Computed values

amorphous 63SiO₂–37BaO (mol%) by r²SCAN+rVV10 (remark: a learned potential made the glass) => ρ 3.812 g/cc, tensile modulus 56.4 GPa, mean cationic coordination number ⟨CN⟩ 5.40, average bond length d_avg 2.271 Å, formation energy per atom -3.15 eV/atom
amorphous 89.5SiO₂-10.5Ta₂O₅ (mol%) by a learned potential => ρ 3.121 g/cc, total atomic number density 64.22 atoms/nm³, mean cationic coordination number 4.206
amorphous 23.7Nb₂O₅–4.5Ga₂O₃–71.8TeO₂ (mol%) by r²SCAN (remark: a learned potential made the glass) => DC dielectric constant 23.7
amorphous As₄₀Ge₂₉Te₁₈S₁₃ by r²SCAN with HSE06's shift (remark: a learned potential made the glass; this method failed a lab check: Tauc gap, between like materials) => calculated Tauc bandgap E_g 0.509 eV
amorphous Si₀.₆₃Ba₀.₂₇Zr₀.₁O₁.₂₁₆N₀.₃₄₃ by r²SCAN with HSE06's shift (remark: a learned potential made the glass) => calculated Tauc bandgap E_g 4.52 eV, refractive index at a wavelength of 633 nm 1.759
amorphous 24.2Al₂O₃–41SiO₂–34.8HfO₂ (mol%) by r²SCAN+rVV10 (remark: a learned potential made the glass) => ρ 4.731 g/cc, tensile modulus 125 GPa, mean cationic coordination number ⟨CN⟩ 4.85, average bond length d_avg 1.869 Å, formation energy per atom -3.24 eV/atom
amorphous 84.5ZrO₂-7La₂O₃-8.6HfO₂ (mol%) by r²SCAN with HSE06's shift (remark: a learned potential made the glass) => calculated Tauc bandgap E_g 5.10 eV, refractive index at a wavelength of 633 nm 2.166
amorphous Si74Al19B7 oxide by r²SCAN (remark: a learned potential made the glass) => DC dielectric constant 4.27